Computed values

According to r2SCAN+D3(BJ), a Hᵢ× center in Hf₃SSe₅ (P3m1) (36-atom cell, chemical potentials of the pure elements) has a ΔEf of 1.01 eV. At the SevenNet-l3i5 (machine-learned potential) level, a neutral Ge vacancy (site 1 of 5) in SiGe5N8 (Pm) (28-atom cell, from the pure elements) shows a ΔEf of 9.05 eV. According to r2SCAN, a Cd(Sn)× center (site 3 of 5) in CdSn₅S₆ (Pm) (24-atom cell, chemical potentials of the pure elements) (remark: doubtful: it includes the strain energy of another functional's geometry) has a ΔEf of 0.12 eV. At the r2SCAN level, a Cᵢ× center in ScSn₃ (P6₃/mmc) (in the scandium-rich limit, using a cell of 24 atoms) (remark: doubtful: it includes the strain energy of another functional's geometry) shows a ΔEf of 1.69 eV. At the PET-OMat-S (machine-learned potential) level, a V(P)× center (site 2 of 6) in ordered AlP₀.₇₅As₀.₂₅ (R3m) (48-atom cell, chemical potentials of the pure elements) shows a ΔEf of 3.94 eV. At the rev-vdW-DF2 level, a neutral Zn vacancy in C15 HfZn2 (Fd-3m) (24-atom cell, Zn-rich) (remark: doubtful: it includes the strain energy of another functional's geometry) shows a ΔEf of 1.67 eV. At the MS2 level, a Liᵢ× center in rutile-type manganese(II) fluoride (in the manganese-rich limit, using a cell of 24 atoms) (remark: doubtful: it includes the strain energy of another functional's geometry) shows a ΔEf of 0.38 eV. At the BLYP level, a V(Al)× center in cubic Laves phase yttrium dialuminide (in the aluminum-rich limit, using a cell of 24 atoms) (remark: doubtful: it includes the strain energy of another functional's geometry) shows a ΔEf of 1.63 eV. According to PBEsol, a B(N)× center in boron nitride (Cmc2₁) (biaxially strained by -3% in the (10-10) plane, supercell of 32 atoms, nitrogen-rich) has a ΔEf of 10.96 eV. At the r2SCAN level, a V(O)× center in Nb₂OC (Imm2) (36-atom cell, chemical potentials of the pure elements) shows a ΔEf of 5.82 eV. According to PBE, a neutral O vacancy (site 4 of 5) in MgZn4O5 (R3m) (30-atom cell, from the pure elements) has a ΔEf of 3.70 eV. According to MACE-MPA-0 (machine-learned potential), a Co(Fe)× center in α′-CoFe (in the iron-rich limit, using a cell of 32 atoms) has a ΔEf of 0.51 eV. According to PBEsol, a V(Si)× center (site 2 of 4) in ordered Hf₀.₅Ti₀.₅Si₂ (Amm2) (30-atom cell, chemical potentials of the pure elements) has a ΔEf of 1.03 eV. At the optB88-vdW level, a Se(Sn)× center in ZrSnS₃Se (P3m1) (24-atom cell, chemical potentials of the pure elements) (remark: doubtful: it includes the strain energy of another functional's geometry) shows a ΔEf of 1.44 eV. At the PET-OMAD-S (machine-learned potential) level, a neutral H interstitial in Ta2O5 (Cmmm) (28-atom cell, Ta-rich) shows a ΔEf of -0.44 eV. At the AM05 level, a V(N)× center (next to 3 Hf and 3 Zr) in HfZr₂N₃ (P-3m1) (24-atom cell, chemical potentials of the pure elements) (remark: doubtful: it includes the strain energy of another functional's geometry) shows a ΔEf of 3.84 eV.